YTlGeBr6 (P312); LDA; directionally averaged hole effective mass (harmonic mean): 2.471 mₑ
ordered Ga₀.₂Al₀.₈P₀.₄As₀.₆ (I4̄m2); r²SCAN+rVV10; directionally averaged hole effective mass (harmonic mean): 0.276 mₑ
KNaTeBr6 (P312); LDA (remark: doubtful); directionally averaged hole effective mass (harmonic mean): 3.729 mₑ
Bi4Te3SeS2 (Cm); r²SCAN+D3(BJ); directionally averaged hole effective mass (harmonic mean): 0.215 mₑ; formation energy referenced to the C2/m phases of Bi₂Te₂S and Bi₂Se₂S: 3.439 meV atom⁻¹
ScSCl (Pmmn), ultrathin sheet, number of layers: 3; rev-vdW-DF2; directionally averaged hole effective mass (harmonic mean): 0.447 mₑ
Mg2Ga2S2Se3 (P-3m1), sheet, 2 layers; r²SCAN+rVV10; directionally averaged hole effective mass (harmonic mean): 0.397 mₑ
CdZnGe2O6 (C2/c); BEEF-vdW (remark: doubtful); directionally averaged hole effective mass (harmonic mean): 2.970 mₑ
CsTl₂NbTe₂Se₂ (Fmm2); r2SCAN; directionally averaged hole effective mass (harmonic mean): 0.461 mₑ; formation energy referenced to the I4̄2m phases of CsTl₂NbTe₄ and CsTl₂NbSe₄: -15.44 meV atom⁻¹
Rb₂K₂Mg₄BiSb₃ (I4mm); r2SCAN (remark: doubtful); directionally averaged hole effective mass (harmonic mean): 0.518 mₑ
Hf₂PtSe₄Te₂ (Cm); TASK; directionally averaged hole effective mass (harmonic mean): 0.291 mₑ
ordered W₀.₆Mo₀.₄S₁.₄Se₀.₆ (Cm); r²SCAN+D3(BJ); directionally averaged hole effective mass (harmonic mean): 0.722 mₑ
ordered CuIn₀.₅Al₀.₅Te₂ (I4̄2m); r2SCAN; directionally averaged hole effective mass (harmonic mean): 0.230 mₑ
BaSeS (Cc); LDA (remark: doubtful); directionally averaged hole effective mass (harmonic mean): 1.287 mₑ
YScTa₂O₈ (P2); TASK (remark: doubtful); directionally averaged hole effective mass (harmonic mean): 2.607 mₑ
Cs₂GeBr₅I (I4mm); r2SCAN (remark: doubtful); directionally averaged hole effective mass (harmonic mean): 1.001 mₑ
ordered CdS₀.₂Se₀.₄Te₀.₄ (Cm); r2SCAN; directionally averaged hole effective mass (harmonic mean): 0.242 mₑ
Mg₃Zn₃S₅Se (Cm); LDA; directionally averaged hole effective mass (harmonic mean): 0.462 mₑ
BaSbAsO₆ (P312); PBEsol (remark: doubtful); directionally averaged hole effective mass (harmonic mean): 3.300 mₑ
Ba₃Sr₃Bi₂SbCl₃ (Cm); PBEsol; directionally averaged hole effective mass (harmonic mean): 0.419 mₑ; isotropic shear modulus μ (Hill approximation): 9.81 GPa; Hill Young's modulus E_H: 25.45 GPa; largest normal-mode wavenumber at the simulation cell's Brillouin-zone center: 130.6 cm⁻¹; formation energy referenced to the R3m phases of BaSrSbCl and BaSrBiCl: -0.070 meV atom⁻¹; Poisson's ratio (Hill): 0.297
ordered BeSn₀.₅Ge₀.₅P₂ (I4̄); r2SCAN; directionally averaged hole effective mass (harmonic mean): 0.253 mₑ
ordered OsSbTe₀.₅S₀.₅ (P1̄); PBEsol; directionally averaged hole effective mass (harmonic mean): 0.674 mₑ; formation energy referenced to the P21/c phases of OsSbTe and OsSbS: 57.18 meV atom⁻¹
Cu₄Zn₂TiGeS₈ (Pm); PBEsol; directionally averaged hole effective mass (harmonic mean): 0.853 mₑ; median of the optical transition energies: 3.570 eV; formation energy referenced to the Pmn21 phases of Cu₂ZnTiS₄ and Cu₂ZnGeS₄: 0.393 meV atom⁻¹
Hf₂Ni₂AlSb (I4̄2d); TASK; directionally averaged hole effective mass (harmonic mean): 0.713 mₑ
ordered Ge₀.₈Sn₀.₁Si₀.₁ (Cm); LAK; directionally averaged hole effective mass (harmonic mean): 0.093 mₑ
Ta₂O₅ (C2/m); HLE17; directionally averaged hole effective mass (harmonic mean): 1.450 mₑ
CaTlBr₃ (P2₁/m), ultrathin sheet, number of layers: 2; r2SCAN; directionally averaged hole effective mass (harmonic mean): 2.416 mₑ
Bi₄Sb₂Se₄Te₅ (Cm); r²SCAN+D3(BJ); directionally averaged hole effective mass (harmonic mean): 0.231 mₑ
Pb6TeSe3Br4 (P1); PBEsol; directionally averaged hole effective mass (harmonic mean): 0.480 mₑ; formation energy referenced to the C2/m phases of Pb₃Te₂Br₂ and Pb₃Se₂Br₂: 3.761 meV atom⁻¹
K₄InBr₅ (I4/m); r²SCAN+D4; directionally averaged hole effective mass (harmonic mean): 0.775 mₑ
Cu2Hg4Al2Te3Se5 (Pm); r2SCAN (remark: doubtful: the gap is so narrow that the bands may be inverted); directionally averaged hole effective mass (harmonic mean): 0.135 mₑ
ordered BiAl₀.₅Ga₀.₅O₃ (Pcc2); PBEsol; directionally averaged hole effective mass (harmonic mean): 1.265 mₑ; formation energy referenced to the Pcca phases of BiGaO₃ and BiAlO₃: 2.400 meV atom⁻¹
Ba₂Sr₂Bi₂S (I4/mmm); PBEsol; directionally averaged hole effective mass (harmonic mean): 0.395 mₑ